[SevenNet-0 (machine-learned potential)] TiC2O6 (space group C222, #21): formation energy = -1.6 eV/atom
[MS2] Ba3Ti2SnO9 (space group Cmmm, #65), at 10 GPa: calculated smallest direct gap = 2.863 eV
[SevenNet-l3i5 (machine-learned potential)] Sr2ScTaO6 (space group Pmm2, #25) (remark: without LO-TO splitting): highest zone-center phonon = 769 cm-1
[SevenNet-l3i5 (machine-learned potential)] ZrRu3B2 (space group P6/mmm, #191): shear modulus (Hill average) = 84.21 GPa, Young's modulus (Hill average) = 227.6 GPa, elastic constant C11 = 342.0 GPa, elastic constant C12 = 200.8 GPa, elastic constant C13 = 206.2 GPa, elastic constant C33 = 395.8 GPa
[HSE03] WMoSe4, sheet, +1% biaxial strain in its plane: calculated band gap = 1.7 eV
[PBEsol] CsPbBr3 (space group I4/mcm): energy relative to the Pm-3m structure = -13.16 meV/atom
[PBEsol] Ti4PdPt3Sn4 (space group P-43m, #215), on the lattice of Ti4PdPt3Ge4: electron effective mass = 1.19 m_e
[MACE-MPA-0+D3(BJ) (machine-learned potential)] GaLuO3 (space group Cm) (remark: doubtful: the cells may differ in a second way, such as a distortion that only some of them made, so their differences needn't come from the stated change): lowest optical phonon at the zone centre (negative if imaginary) = 78.65 cm⁻¹